Relaxed structures from a DFT study of interstitial Zn at the Ga core of the Frank partial of vacancy type in GaAs (F-43m)

They can include metastable forms and reference structures, such as a clean host or a free molecule. Learned potentials proposed many of the starting structures, and made any amorphous part.

The defect in the dipole's cell (As308Ga308Zn, charge -1, net moment 1 μB), relaxed in r2SCAN:
617
Lattice="21.3215 -21.2769 -1.8854 20.0624 21.2769 1.9412 0 0 16.0337" pbc="T T T"
As 23.972 -11.881 0.05
Ga 26.292 -11.046 0.029
As 26.294 -8.587 0.033
Ga 28.543 -7.619 0.009
As 33.072 -7.453 0.033
Ga 7.865 -6.641 0.044
As 28.518 -5.21 0.024
Ga 24.007 -4.55 0.042
As 7.913 -4.174 0.034
Ga 30.564 -3.885 0.033
As 35.284 -3.736 0.048
Ga 10.277 -3.618 -0.034
Ga 3.355 -2.963 0.03
As 24.086 -2.114 0.043
Ga 29.539 -1.707 0.044
Ga 26.351 -1.242 0.034
As 3.499 -0.479 0.043
As 37.716 -0.359 0.047
As 19.105 -18.347 0.09
Ga 21.492 -17.586 0.093
As 21.583 -15.122 0.072
Ga 23.942 -14.346 0.061
Ga 16.948 -14.107 0.076
As 17.002 -11.641 0.07
Ga 19.348 -10.954 0.064
Ga 12.432 -10.408 0.077
As 19.379 -8.504 0.062
As 12.446 -7.955 0.088
Ga 21.702 -7.761 0.052
Ga 14.814 -7.394 0.058
Ga 35.276 -6.261 0.052
As 21.707 -5.315 0.053
As 14.845 -4.964 0.059
Ga 17.189 -4.331 0.065
Ga 37.642 -2.855 0.055
As 17.237 -1.912 0.087
Ga 19.55 -1.177 0.066
Ga 12.692 -0.599 0.091
Ga 14.945 2.116 0.213
As 12.591 1.735 0.862
Ga 9.476 7.567 1.796
As 7.364 6.176 1.937
As 14.086 7.654 1.924
As 9.536 10.027 1.876
Ga 11.686 11.336 1.914
Ga 27.464 -14.298 2.035
As 27.479 -11.794 2.04
Ga 29.69 -10.626 2.016
As 29.766 -8.164 2.032
Ga 25.154 -7.773 2.04
Ga 31.895 -6.784 2.042
As 25.152 -5.321 2.042
Ga 27.413 -4.396 2.026
As 31.896 -4.274 2.039
As 4.503 -3.846 2.033
Ga 6.89 -3.176 2.043
Ga 34.062 -2.938 2.048
As 27.722 -1.963 2.03
Ga 22.976 -1.253 2.048
As 7.162 -0.671 2.033
As 34.085 -0.309 2.041
Ga 4.813 0.307 2.025
Ga 31.902 0.984 2.029
As 22.961 1.175 2.045
Ga 25.259 1.952 2.032
As 4.97 2.809 2.008
As 32.163 3.47 2.021
Ga 7.38 3.6 2.012
Ga 34.548 4.027 2.023
As 25.295 4.359 2.024
As 18.53 4.52 2.045
Ga 27.635 4.951 2.02
Ga 20.815 5.3 2.027
As 34.652 6.514 2.012
As 27.72 7.375 2.005
As 20.841 7.739 1.995
Ga 30.104 7.862 2.008
Ga 23.154 8.479 1.998
Ga 16.33 8.579 1.966
As 30.125 10.317 1.999
As 23.186 10.92 1.983
As 16.306 11.022 1.951
Ga 25.526 11.599 1.989
Ga 18.61 11.861 1.966
As 25.563 14.045 1.978
As 18.638 14.317 1.956
Ga 20.977 15.098 1.967
As 21.047 17.558 1.959
As 22.678 -18.413 2.101
Ga 17.939 -17.497 2.095
As 25.121 -15.156 2.067
As 18.062 -15.017 2.081
Ga 20.424 -14.284 2.078
As 20.48 -11.819 2.068
As 13.547 -11.341 2.071
Ga 22.818 -11.052 2.056
Ga 15.9 -10.722 2.074
As 22.843 -8.593 2.054
As 15.922 -8.272 2.074
As 8.959 -7.574 2.053
Ga 18.269 -7.628 2.067
Ga 11.308 -6.969 2.062
As 18.291 -5.191 2.07
As 11.324 -4.489 2.066
Ga 20.604 -4.46 2.059
Ga 13.731 -4.118 2.065
As 20.674 -2.023 2.061
As 13.701 -1.724 2.072
Ga 16.075 -1.077 2.08
Ga 38.953 0.449 2.05
As 16.247 1.315 2.091
Ga 18.512 2.091 2.062
Ga 13.982 5.258 2.129
As 11.561 4.748 2.525
As 12.739 1.493 3.382
As 10.849 6.882 3.674
Ga 12.894 8.279 3.91
As 12.891 10.713 3.925
As 15.15 14.248 3.944
As 17.505 17.594 3.948
As 19.969 20.87 3.947
Ga 26.281 -11.047 4.044
As 26.286 -8.585 4.046
As 12.448 -7.943 4.044
Ga 28.52 -7.588 4.028
As 33.078 -7.466 4.044
As 28.504 -5.189 4.037
Ga 24.01 -4.552 4.048
Ga 30.562 -3.883 4.042
Ga 3.354 -2.966 4.029
As 24.087 -2.117 4.049
Ga 29.537 -1.706 4.012
Ga 26.354 -1.25 4.034
As 3.498 -0.483 4
Ga 1.163 0.39 3.995
As 30.544 0.489 4.013
Ga 35.366 0.511 4.043
As 26.373 1.135 4.023
Ga 15.03 2.113 4.027
As 8.554 2.606 4.043
As 35.619 3.043 4.033
Ga 3.75 3.642 3.994
As 28.739 4.136 4.026
As 21.906 4.45 4.039
Ga 31.135 4.478 4.037
Ga 24.21 5.193 4.04
Ga 17.422 5.342 4.049
As 31.211 6.936 4.017
Ga 33.578 7.476 4.021
As 24.267 7.621 4.003
As 17.434 7.776 3.99
Ga 26.607 8.275 3.994
Ga 19.728 8.581 4
As 26.641 10.706 3.99
As 19.747 11.029 3.977
Ga 29.016 11.246 3.999
Ga 15.13 11.769 3.953
Ga 22.072 11.791 3.986
As 22.119 14.246 3.974
Ga 24.472 14.961 3.984
Ga 17.467 15.125 3.957
Ga 19.873 18.394 3.957
As 19.104 -18.348 4.104
Ga 21.492 -17.59 4.106
As 21.582 -15.125 4.085
Ga 23.94 -14.35 4.075
Ga 16.943 -14.114 4.084
As 23.965 -11.884 4.063
As 17.001 -11.647 4.075
Ga 19.347 -10.956 4.072
Ga 12.436 -10.396 4.06
As 19.38 -8.506 4.069
Ga 21.703 -7.763 4.06
Ga 14.812 -7.375 4.084
Ga 7.862 -6.646 4.06
Ga 35.278 -6.264 4.058
As 21.709 -5.317 4.06
As 14.836 -4.939 4.093
Ga 17.185 -4.328 4.076
As 7.902 -4.179 4.064
As 35.284 -3.738 4.051
Ga 37.642 -2.854 4.063
As 17.238 -1.909 4.066
Ga 19.549 -1.171 4.057
Ga 12.699 -0.792 4.131
As 37.715 -0.358 4.055
Ga 8.241 0.103 4.148
As 19.549 1.26 4.093
Ga 21.844 2.017 4.053
As 15.161 4.506 4.091
Ga 10.269 -3.651 4.171
Ga 11.03 3.097 4.247
Ga 28.604 1.827 4.667
As 10.346 -1.236 4.812
Ga 9.559 7.33 5.795
As 9.6 9.881 5.838
As 7.349 6.141 5.903
As 13.991 7.529 5.945
Ga 11.686 11.315 5.927
Ga 27.498 -14.318 6.049
As 27.492 -11.808 6.038
Ga 29.719 -10.666 5.962
As 29.776 -8.186 6.009
Ga 31.895 -6.781 6.041
Ga 27.409 -4.385 6.042
As 31.894 -4.268 6.048
As 4.468 -3.859 6.042
As 27.728 -1.955 6.028
Ga 4.666 0.328 6.028
Ga 31.932 0.881 6.017
As 22.938 1.162 6.049
Ga 25.214 1.914 6.017
As 4.951 2.812 5.998
As 32.151 3.416 6.033
Ga 7.376 3.593 6.018
Ga 34.529 4.01 6.04
As 25.334 4.339 6.025
Ga 27.664 5.046 6.019
Ga 20.801 5.289 6.045
As 34.647 6.502 6.028
As 27.712 7.445 6.015
As 20.853 7.731 6.001
Ga 30.107 7.882 6.015
Ga 16.245 8.514 5.985
Ga 23.163 8.477 6.006
As 30.13 10.333 6.006
As 23.188 10.917 5.992
As 16.282 10.977 5.964
Ga 25.531 11.581 5.999
Ga 18.589 11.84 5.977
As 25.563 14.032 5.992
As 18.628 14.302 5.965
Ga 20.969 15.091 5.973
As 21.043 17.553 5.962
As 22.69 -18.412 6.114
Ga 17.923 -17.499 6.105
As 25.138 -15.156 6.077
As 18.058 -15.017 6.091
Ga 20.418 -14.284 6.086
As 20.478 -11.819 6.077
As 13.535 -11.322 6.077
Ga 22.814 -11.05 6.067
Ga 15.897 -10.735 6.079
As 22.842 -8.59 6.064
As 15.924 -8.291 6.076
Ga 25.151 -7.767 6.051
As 8.973 -7.582 6.064
Ga 18.267 -7.632 6.074
Ga 11.357 -7.097 6.076
As 25.151 -5.316 6.052
As 18.289 -5.197 6.076
As 11.408 -4.671 6.082
Ga 20.602 -4.465 6.065
Ga 13.742 -4.015 6.099
Ga 6.835 -3.175 6.06
Ga 34.075 -2.949 6.056
As 20.654 -2.03 6.068
As 13.849 -1.572 6.139
Ga 22.965 -1.266 6.055
Ga 16.196 -1.035 6.087
As 6.919 -0.652 6.08
As 34.126 -0.335 6.052
Ga 38.968 0.446 6.06
As 16.049 1.367 6.133
Ga 18.379 2.106 6.083
As 18.502 4.532 6.073
Ga 13.886 5.079 6.078
As 12.104 3.434 6.385
Ga 28.627 1.795 7.113
As 10.372 -1.192 7.342
As 10.706 6.874 7.851
Ga 12.822 8.215 7.939
As 12.876 10.674 7.938
Ga 26.293 -11.043 8.047
As 26.296 -8.583 8.05
Ga 28.542 -7.607 8.029
As 28.516 -5.196 8.04
Ga 10.277 -3.619 7.983
Ga 3.354 -2.963 8.047
Ga 29.549 -1.688 7.989
Ga 26.37 -1.236 8.04
Ga 8.313 0.206 7.969
Ga 1.163 0.391 8.035
As 30.541 0.493 8.022
As 26.406 1.151 8.008
As 8.589 2.817 8.038
As 35.607 3.033 8.049
Ga 3.77 3.642 8.005
As 28.742 4.088 8.006
As 21.919 4.446 8.042
Ga 31.14 4.477 8.043
Ga 24.222 5.186 8.017
As 31.204 6.935 8.015
Ga 33.568 7.488 8.026
As 24.268 7.615 8.015
As 17.443 7.776 7.985
Ga 26.608 8.265 8.032
Ga 19.735 8.579 7.995
As 26.639 10.698 8.013
As 19.747 11.026 7.983
Ga 29.011 11.242 8.012
Ga 15.109 11.761 7.958
Ga 22.071 11.787 7.992
As 15.146 14.244 7.951
As 22.111 14.24 7.981
Ga 24.459 14.951 7.989
Ga 17.464 15.126 7.964
As 17.51 17.596 7.955
Ga 19.88 18.398 7.965
As 19.999 20.874 7.955
As 19.102 -18.349 8.107
Ga 21.489 -17.586 8.11
As 21.582 -15.123 8.089
Ga 23.942 -14.345 8.078
Ga 16.944 -14.105 8.093
As 23.972 -11.88 8.067
As 17.002 -11.639 8.087
Ga 19.348 -10.952 8.081
Ga 12.431 -10.408 8.094
As 19.381 -8.502 8.079
As 12.446 -7.955 8.105
Ga 21.704 -7.758 8.069
Ga 14.814 -7.394 8.075
As 33.071 -7.449 8.053
Ga 7.865 -6.642 8.061
Ga 35.277 -6.262 8.067
As 21.711 -5.312 8.069
As 14.846 -4.963 8.076
Ga 24.012 -4.546 8.058
Ga 17.19 -4.33 8.083
As 7.913 -4.175 8.051
Ga 30.562 -3.87 8.055
As 35.288 -3.742 8.064
Ga 37.642 -2.855 8.07
As 24.101 -2.11 8.054
As 17.241 -1.911 8.105
Ga 19.554 -1.177 8.085
Ga 12.692 -0.6 8.108
As 3.497 -0.478 8.059
As 37.72 -0.36 8.059
Ga 35.365 0.491 8.081
As 19.566 1.254 8.054
Ga 21.863 2.013 8.056
Ga 10.699 4.372 8.143
As 15.104 4.52 8.119
Ga 17.378 5.346 8.082
Ga 14.946 2.116 8.231
As 12.591 1.734 8.879
Ga 9.476 7.568 9.814
As 14.086 7.654 9.941
As 9.537 10.028 9.895
Ga 11.685 11.34 9.933
Ga 29.69 -10.618 10.033
As 29.768 -8.154 10.048
Ga 27.418 -4.37 10.043
As 4.502 -3.845 10.05
As 27.748 -1.929 10.047
As 7.161 -0.672 10.049
Ga 4.812 0.307 10.041
Zn 31.957 0.954 10.048
Ga 28.8 1.645 10.041
As 4.97 2.809 10.025
As 32.135 3.442 10.038
Ga 7.38 3.6 10.029
Ga 34.505 4.03 10.04
As 25.303 4.352 10.041
Ga 27.646 4.93 10.038
Ga 20.819 5.3 10.044
As 7.364 6.177 9.955
As 34.651 6.516 10.029
As 27.73 7.359 10.022
As 20.842 7.738 10.012
Ga 30.11 7.861 10.025
Ga 23.156 8.475 10.015
Ga 16.329 8.581 9.982
As 30.125 10.316 10.016
As 23.187 10.918 10
As 16.306 11.023 9.967
Ga 25.527 11.597 10.006
Ga 18.609 11.862 9.982
As 25.563 14.044 9.995
As 18.637 14.318 9.972
Ga 20.976 15.099 9.984
As 21.046 17.558 9.975
As 22.678 -18.413 10.117
Ga 17.926 -17.499 10.107
As 25.121 -15.155 10.084
As 18.061 -15.018 10.096
Ga 20.423 -14.284 10.094
Ga 27.464 -14.296 10.051
As 20.481 -11.818 10.084
As 27.48 -11.791 10.056
As 13.546 -11.342 10.088
Ga 22.819 -11.049 10.073
Ga 15.899 -10.721 10.09
As 22.846 -8.589 10.07
As 15.923 -8.271 10.091
Ga 25.157 -7.765 10.057
As 8.959 -7.575 10.07
Ga 18.27 -7.626 10.084
Ga 11.308 -6.97 10.079
Ga 31.894 -6.762 10.058
As 25.159 -5.31 10.059
As 18.294 -5.189 10.087
As 11.324 -4.489 10.082
Ga 20.608 -4.459 10.076
As 31.905 -4.252 10.056
Ga 13.731 -4.118 10.082
Ga 6.889 -3.176 10.059
Ga 34.09 -2.91 10.064
As 20.686 -2.021 10.078
As 13.702 -1.724 10.088
Ga 22.993 -1.259 10.065
Ga 16.076 -1.077 10.097
As 34.091 -0.335 10.058
Ga 38.952 0.446 10.067
As 22.99 1.169 10.062
As 16.25 1.315 10.108
Ga 25.295 1.945 10.05
Ga 18.517 2.091 10.078
As 18.532 4.52 10.062
Ga 13.982 5.259 10.146
As 11.561 4.748 10.542
As 12.739 1.493 11.398
As 10.849 6.882 11.691
Ga 12.894 8.28 11.926
As 12.892 10.714 11.942
Ga 28.519 -7.576 12.042
Ga 3.353 -2.966 12.046
As 3.497 -0.483 12.018
Ga 1.162 0.39 12.012
Ga 35.366 0.493 12.034
Ga 15.03 2.113 12.042
As 35.607 3.036 12.038
Ga 3.75 3.643 12.01
Ga 31.139 4.475 12.031
As 31.204 6.934 12.039
Ga 33.572 7.475 12.034
As 24.27 7.616 12.019
As 17.433 7.777 12.006
Ga 26.61 8.268 12.007
Ga 19.728 8.582 12.016
As 26.642 10.701 12.004
As 19.746 11.03 11.993
Ga 29.017 11.245 12.016
Ga 15.13 11.771 11.97
Ga 22.071 11.791 12.001
As 15.149 14.248 11.961
As 22.119 14.246 11.99
Ga 24.471 14.961 12
Ga 17.466 15.126 11.974
As 17.504 17.594 11.965
Ga 19.871 18.394 11.974
As 19.97 20.871 11.964
As 19.105 -18.348 12.115
Ga 21.492 -17.589 12.121
As 21.582 -15.125 12.101
Ga 23.94 -14.349 12.091
Ga 16.943 -14.113 12.097
As 23.965 -11.882 12.08
As 17.002 -11.647 12.091
Ga 19.348 -10.955 12.088
Ga 26.281 -11.043 12.061
Ga 12.437 -10.396 12.076
As 26.287 -8.581 12.063
As 19.382 -8.504 12.086
As 12.448 -7.943 12.061
Ga 21.706 -7.76 12.076
As 33.077 -7.461 12.058
Ga 14.813 -7.374 12.1
Ga 7.862 -6.646 12.077
Ga 35.279 -6.264 12.077
As 21.714 -5.314 12.078
As 28.503 -5.175 12.055
As 14.837 -4.938 12.109
Ga 24.015 -4.547 12.066
Ga 17.187 -4.328 12.092
As 7.902 -4.179 12.081
Ga 30.56 -3.868 12.054
As 35.288 -3.744 12.069
Ga 37.642 -2.855 12.082
As 24.103 -2.112 12.072
As 17.241 -1.908 12.082
Ga 29.547 -1.685 12.103
Ga 19.554 -1.17 12.072
Ga 26.373 -1.241 12.062
Ga 12.698 -0.792 12.147
As 37.721 -0.359 12.077
As 30.544 0.493 12.07
As 26.405 1.147 12.089
As 19.56 1.26 12.107
Ga 21.859 2.015 12.067
As 8.554 2.606 12.06
As 28.742 4.084 12.069
As 21.911 4.448 12.055
As 15.162 4.506 12.107
Ga 24.216 5.187 12.061
Ga 17.422 5.343 12.064
Ga 10.269 -3.651 12.188
Ga 8.241 0.103 12.164
Ga 11.03 3.097 12.263
As 10.346 -1.236 12.828
Ga 28.628 1.793 12.973
Ga 9.558 7.332 13.81
As 7.35 6.141 13.919
As 9.601 9.883 13.853
Ga 11.685 11.319 13.942
Ga 29.719 -10.666 13.976
As 29.776 -8.185 14.021
Ga 4.667 0.328 14.045
As 4.952 2.812 14.014
As 32.151 3.416 14.044
Ga 7.376 3.594 14.034
Ga 34.529 4.011 14.045
As 34.648 6.502 14.04
As 27.712 7.445 14.029
As 13.991 7.528 13.961
As 20.853 7.731 14.016
Ga 30.107 7.882 14.033
Ga 16.245 8.515 14.001
Ga 23.163 8.477 14.02
As 30.131 10.333 14.026
As 23.187 10.917 14.007
As 16.282 10.978 13.981
Ga 25.531 11.581 14.012
Ga 18.589 11.84 13.994
As 25.563 14.032 14.007
As 18.627 14.302 13.982
Ga 20.968 15.091 13.99
As 21.042 17.553 13.98
As 22.69 -18.412 14.13
Ga 17.937 -17.495 14.117
As 25.138 -15.156 14.093
As 18.06 -15.015 14.105
Ga 20.42 -14.282 14.102
Ga 27.497 -14.318 14.065
As 20.479 -11.818 14.094
As 27.492 -11.808 14.053
As 13.538 -11.321 14.093
Ga 22.815 -11.049 14.084
Ga 15.899 -10.734 14.095
As 22.842 -8.59 14.081
As 15.924 -8.29 14.092
Ga 25.151 -7.767 14.069
As 8.973 -7.58 14.081
Ga 18.268 -7.632 14.091
Ga 11.358 -7.096 14.093
Ga 31.895 -6.781 14.056
As 25.151 -5.315 14.072
As 18.289 -5.196 14.093
As 11.409 -4.671 14.099
Ga 20.603 -4.465 14.082
Ga 27.41 -4.384 14.068
As 31.894 -4.268 14.061
Ga 13.742 -4.014 14.116
As 4.469 -3.859 14.058
Ga 6.835 -3.175 14.076
Ga 34.075 -2.949 14.07
As 20.655 -2.03 14.084
As 27.728 -1.954 14.081
Ga 22.965 -1.265 14.072
Ga 16.196 -1.035 14.102
As 6.919 -0.652 14.097
As 34.127 -0.335 14.062
Ga 38.968 0.446 14.076
Ga 31.932 0.881 14.077
As 22.938 1.162 14.071
As 16.049 1.367 14.147
Ga 25.214 1.914 14.079
Ga 18.379 2.107 14.093
As 25.334 4.339 14.051
As 18.502 4.532 14.088
Ga 27.664 5.046 14.051
Ga 13.886 5.079 14.094
Ga 20.801 5.289 14.06
As 13.849 -1.571 14.155
As 12.104 3.434 14.401
As 10.372 -1.192 15.358
Ga 28.605 1.828 15.42
As 10.707 6.874 15.866
Ga 8.313 0.206 15.986
Ga 3.77 3.643 16.021
As 28.739 4.141 16.047
Ga 31.135 4.48 16.036
Ga 24.216 5.192 16.037
As 31.211 6.938 16.036
Ga 33.574 7.49 16.039
As 24.265 7.62 16.031
As 17.443 7.776 16.002
Ga 12.822 8.215 15.954
Ga 26.605 8.272 16.045
Ga 19.736 8.579 16.011
As 12.876 10.674 15.952
As 26.638 10.703 16.027
As 19.747 11.026 15.999
Ga 29.011 11.244 16.029
Ga 15.11 11.76 15.976
Ga 22.071 11.787 16.008
As 15.146 14.243 15.971
As 22.111 14.24 15.998
Ga 24.46 14.951 16.005
Ga 17.465 15.126 15.982
As 17.51 17.596 15.974
Ga 19.88 18.398 15.984
As 19.999 20.874 15.975
Ga 1.164 0.391 16.053
As 30.543 0.489 16.08
Ga 35.367 0.509 16.071
As 26.374 1.141 16.074
As 19.555 1.254 16.068
Ga 21.848 2.014 16.07
As 8.589 2.818 16.055
As 35.619 3.041 16.054
As 21.915 4.448 16.059
As 15.104 4.52 16.135
Ga 17.378 5.346 16.097
Ga 10.699 4.372 16.158
